We ran HSE06 hybrid DFT on B on Si's site next to Ge on Si's site in α-quartz SiO2 (P3221) (charge +1, spin 1, about C1 symmetry, nucleus: O with 1 B at 1.41 Å and 1 Si at 1.66 Å, 2.2 Å from the atom with the most spin) (remark: HSE06, which gave the structure, may spread the hole too far) and found that its smallest-magnitude principal value of the ¹⁷O hyperfine tensor is 1.24 MHz, its ¹⁷O A-tensor eigenvalue of intermediate magnitude is -3.02 MHz, its ¹⁷O A-tensor eigenvalue of largest magnitude is -79.5 MHz and its core contribution to the ¹⁷O Fermi contact term is 23.5 MHz.